Compound, Space group, Theory, Intraband plasma frequency ωp (isotropic average) [eV], "Bare in-plane plasma frequency ωp,ab [eV]", c-axis Drude plasma frequency [eV], Directionally averaged resistivity–mean free path product [10⁻¹⁶ Ω m²], (ρλ)_ab [10⁻¹⁶ Ω m²], ρ0 × λ (∥ c) [10⁻¹⁶ Ω m²]
hexagonal tantalum copper germanide (TaCuGe), "P63/mmc, no. 194", DFT-PBEsol, 4.206, 3.424, 5.443, 12.03, 15.06, 8.573